Calculated properties

| Crystal | Space group | System | Method | Result |
|---|---|---|---|---|
| AlTiLa3S7 | #173 | Se substitutional on S (site 3 of 3), sublattice concentration 1/14 | r²SCAN+rVV10 | electronic DOS in a window of about ±0.4 eV centered on the Fermi energy 0.163 states/eV per atom; spin polarization near the Fermi level 88.35 %; total spin moment m_s of the cell 4 μB; highest spin magnetic moment among all atomic sites 1.309 μB |
| AlAu2Ca | #194 | - | optB86b-vdW | electronic DOS in a window of about ±0.4 eV centered on the Fermi energy 0.401 states/eV per atom |
| VMo5Ge2 | P-4m2 | neutral Ge-on-Mo antisite (next to 2 V), 32-atom cell | DFT (LDA) | electronic DOS in a window of about ±0.4 eV centered on the Fermi energy 0.569 states/eV per atom |
| Zn4PdPt2 | #139 | Cd substitutional on Zn, sublattice concentration 1/16 | DFT-r2SCAN | electronic DOS in a window of about ±0.4 eV centered on the Fermi energy 0.267 states/eV per atom |
| WTa5C6 | #12 | neutral Ta vacancy (site 3 of 3), supercell of 36 atoms | r²SCAN+SOC | electronic DOS in a window of about ±0.4 eV centered on the Fermi energy 0.253 states/eV per atom |
| Ni3CoZr4 | #25 | Hf substitutional on Zr (next to 4 Co and 3 Ni), sublattice concentration 1/16 | DFT-PBEsol | electronic DOS in a window of about ±0.4 eV centered on the Fermi energy 0.788 states/eV per atom |
| Zn6NiMn | #123 | - | r²SCAN+rVV10 | electronic DOS in a window of about ±0.4 eV centered on the Fermi energy 0.324 states/eV per atom; spin polarization near the Fermi level -7.66 %; highest spin magnetic moment among all atomic sites 3.570 μB |
| GaAlNi10As2 | #139 | - | HLE17 | electronic DOS in a window of about ±0.4 eV centered on the Fermi energy 0.335 states/eV per atom |